Q: What does OFR2 give for C18H14O2S2 [P-1] (remark: doubtful)?
A: The directional harmonic mean hole mass ⟨1/mh*⟩⁻¹ is 1.581 m_e.

Q: What does DFT-HSE06 give for monoclinic Ge2 O7 Sc1 Y1 [C2, no. 5]?
A: The calculated minimum vertical band gap is 5.924 eV and the directional harmonic mean hole mass ⟨1/mh*⟩⁻¹ is 1.755 m_e.

Task: estimate the MN12-SX result for monoclinic Se1 Te1 [C2/m, no. 12] ((001) biaxial strain, ε = -1%).
Answer: mean density of states in a window of roughly ±0.2 eV centred on EF 0.206 states/eV per atom and avg. Fermi velocity vF 8.869 10⁵ m/s

Q: What does GFN1-xTB (tight binding) give for Pd8Ge [I4/mmm] (remark: doubtful: it relaxed to a cell whose proportions differ from the given one's by over 8%)?
A: The C44 is 39.89 GPa, the Poisson's ratio from the Hill-averaged bulk and shear moduli is 0.440, the longitudinal sound velocity vl (polycrystalline) is 3.798 km s⁻¹, the speed of sound (shear waves, polycrystal) is 1.240 km s⁻¹ and the Debye temperature from elastic constants is 169.0 K.

Task: estimate the DFT (LDA) result for hexagonal Co1 Hf3 Sb2 Zr3 [P6̄2m, no. 189].
Answer: mean density of states in a window of roughly ±0.2 eV centred on EF 0.809 states/eV per atom

Q: What does SevenNet-l3i5 (machine-learned potential) give for monoclinic Ni3 Pb4 Pd1 Pt4 [Cm, no. 8]?
A: The E_f is -0.02 eV per atom.

Q: What does PET-MAD-S 1.6 (machine-learned potential) give for tetragonal Ir4 Si1 Zn3 [I4/mmm, no. 139]?
A: The atomic volume is 13.3 Å3/atom.

Q: What does DFT-r2SCAN give for tetragonal Ag2 Au1 Pd1 Sn2 [P4/nmm, no. 129]?
A: The mean density of states in a window of roughly ±0.4 eV centred on EF is 0.312 states/eV per atom.

Task: estimate the DFT-PBEsol result for monoclinic Ba1 O6 Sr2 Zn3 [C2, no. 5].
Answer: calculated E_gap 2.24 eV

Q: What does DFT-HSE06 give for monoclinic Cu2 Sn1 Te3 [Cc, no. 9] (-3% [001] uniaxial strain) (remark: doubtful)?
A: The calculated E_gap is 0.23 eV.

Task: estimate the PET-OMat-S (machine-learned potential) result for cubic Cu1 In1 Ir1 Ti1 [F4̄3m, no. 216].
Answer: bulk modulus K 155 GPa

Q: What does DFT-r2SCAN give for tetragonal Al1 Ti5 W4 [P4/mmm, no. 123]?
A: The unit-cell parameter a is 3.202 Å, the unit-cell edge length c is 15.57 Å, the density ρ is 10.42 g/cm3 and the ⟨dNN⟩ is 2.721 Å.